Computed values

With rev-vdW-DF2, we obtain for an ordered monolayer of the thiol C11H22S (R-SH → RS* + H*, R = undec-10-enyl, H* on a surface anion) on bare (10-10) surface of GaN (coverage 2.43 molecules nm⁻², 2 per surface cell) (remark: this kind of calculation missed its lab check; such changes were mostly too negative) a change in work function on coating (the step in the vacuum level, with no band bending) of -0.70 eV.
Calculations on an ordered monolayer of the carboxylic acid C7HF5O2 (R-COOH → RCOO* + ½ H2, R = pentafluorophenyl) on bare (110) surface of RuAl (coverage 3.99 molecules nm⁻², 2 per surface cell) with r2SCAN+rVV10 on rev-vdW-DF2 geometries (remark: this kind of calculation missed its lab check; r2SCAN+rVV10's magnetism here may be an artefact; such changes were mostly too negative) yield a change in work function on coating of 0.07 eV.
With optB88-vdW on rev-vdW-DF2 geometries, we obtain for an ordered monolayer of the carboxylic acid C7H5F9O2 (R-COOH → RCOO* + H*, R = 1H,1H,2H,2H-perfluorohexyl, H* on a surface anion) on clean α-Al2O3(0001) surface (coverage 3.41 molecules nm⁻², 2 per surface cell) (remark: this kind of calculation missed its lab check; such changes were mostly too negative) a change in work function on coating (the step in the vacuum level, with no band bending) of 0.91 eV.
Calculations on an ordered monolayer of the amine C10H6F17N (R-NH2 → RNH2*, R = 1H,1H,2H,2H-perfluorodecyl) on adsorbate-free monoclinic ZrO2(-111) surface (coverage 2.25 molecules nm⁻², 1 per surface cell) with rev-vdW-DF2 (remark: this kind of calculation missed its lab check; such changes were mostly too negative) yield a change in work function on coating (the step in the vacuum level, with no band bending) of -0.63 eV.
Calculations on an ordered monolayer of the alkyne C20H38 (R-C≡CH → RCC* + ½ H2, R = octadecyl) on bare Pt(111) (5 molecules per nm², 1 per cell) with r2SCAN+rVV10 on rev-vdW-DF2 geometries (remark: this kind of calculation missed its lab check; such changes were mostly too negative) yield a change in work function on coating of -2.04 eV.
Calculations on an ordered monolayer of the sulfonic acid C8H18O3S (R-SO3H → RSO3* + ½ H2, R = octyl) on bare Al(111) surface (coverage 4.84 molecules nm⁻², 1 per surface cell) with BEEF-vdW on rev-vdW-DF2 geometries (remark: this kind of calculation missed its lab check; such changes were mostly too negative; a thicker slab binds a little more weakly) yield a change in work function on coating of -1.87 eV.
With BEEF-vdW on rev-vdW-DF2 geometries, we obtain for an ordered monolayer of the carboxylic acid C12H22O2 (R-COOH → RCOO* + ½ H2, R = undec-10-enyl) on bare Ta(110) surface (coverage 4.35 molecules nm⁻², 1 per surface cell) (remark: this kind of calculation missed its lab check; such changes were mostly too negative; a carboxylate has bent over, and binds through its carbon too) a change in work function on coating of -1.17 eV.
With rev-vdW-DF2, we obtain for an ordered monolayer of the thiol C11H24OS (R-SH → RS* + ½ H2, R = 11-hydroxyundecyl) on bare Rh(111) (4.02 molecules per nm², 1 per cell) (remark: this kind of calculation missed its lab check; such changes were mostly too negative) a change in work function on coating of -2.13 eV.
With r2SCAN+rVV10 on rev-vdW-DF2 geometries, we obtain for an ordered monolayer of the thiol C11H25NS (R-SH → RS* + H*, R = 11-aminoundecyl, H* on a surface anion) on clean wurtzite ZnO(10-10) (coverage 3.98 molecules nm⁻², 2 per surface cell) (remark: this kind of calculation missed its lab check; such changes were mostly too negative) a change in work function on coating (the step in the vacuum level, with no band bending) of -0.22 eV.